Simulation summary

cubic In2O3, complex of a substitutional zinc impurity at the indium site and a fluorine interstitial defect, charge -1, spin 1/2, on the In site with 6 O at a mean 2.18 Å, about C1 symmetry, nucleus: In with 6 O at 2.11 to 2.24 Å, 3.53 Å from the atom with the most spin / r2SCAN on HSE06 geometries (remark: the isotropic part lacks core polarization) / Fermi contact hyperfine parameter a of ¹¹⁵In: -25.3 MHz / ¹¹⁵In anisotropic HF coupling A_aniso (A∥ = A_iso + 2A_aniso): 0.54 MHz
zinc-blende InP (No. 216), complex of a substitutional cadmium impurity at the indium site and a substitutional cadmium impurity at the indium site, charge -1, spin 1/2, about C2v symmetry, nucleus: In with 4 P at 2.54 to 2.57 Å, 4.88 Å from the atom with the most spin, mean of 4 alike / r2SCAN on HSE06 geometries (remark: probably depends on the cell's size; the isotropic part lacks core polarization; in a test radical the isotropic part was over 25% off the all-electron value) / Fermi contact hyperfine parameter a of ¹¹⁵In: -28.9 MHz / ¹¹⁵In anisotropic HF coupling A_aniso (A∥ = A_iso + 2A_aniso): -0.85 MHz